Computed values

With rev-vdW-DF2, we obtain for CsBi(CO3)2 (P21) a net magnetic moment μ of 0.00 μ_B/atom.

Calculations on Be6GeSi4O12 (I-43m) with DFT-r2SCAN yield a net magnetic moment μ of 0.00 μ_B/atom.

With DFT-r2SCAN, we obtain for Ca5MgZn8O2N8 (R-3m) a net magnetic moment μ of 0.00 μ_B/atom.

With r2SCAN+D4, we obtain for WO2 (tungsten dioxide) (P63/mmc) a net magnetic moment μ of 0.00 μ_B/atom.

With DFT-r2SCAN, we obtain for InBO2 (P1) a net magnetic moment μ of 0.00 μ_B/atom.

With r2SCAN+rVV10, we obtain for InRh3S6 (indium rhodium sulfide) (I41/amd) a net magnetic moment μ of 0.00 μ_B/atom.

With DFT-r2SCAN, we obtain for the Co-Be compound CoBe6 (R-3) a net magnetic moment μ of 0.00 μ_B/atom.

With r2SCAN+rVV10, we obtain for ordered K0.75Li0.25Br (R-3c) a net magnetic moment μ of 0.00 μ_B/atom.